| compound | case | functional | remark | log10[uptake rate on W(110) / uptake rate on SiO$_2$] at 150 °C |
|---|---|---|---|---|
| bare W(110) surface relative to amorphous SiO$_2$ with 4.1 OH nm⁻² | initial uptake of isopropoxodimethylaluminium after the inhibitor acetic acid (100 Pa; a layer with a one-molecule gap in each cell wherever it stays), gas-phase precursor at a pressure of 10 Pa | transition-state theory on optB88-vdW//r2SCAN+rVV10 (no better than guessing on published processes) | r2SCAN+rVV10 missed its lab check on sticking probabilities; first steps on ideal surfaces, not a film's selectivity; one patch of a glass that a learned potential made; the reference surface relaxed to a lower form; the slab has a lower form; this approach missed its lab check on selectivity; uptake on W(110) is rough | -23.7 |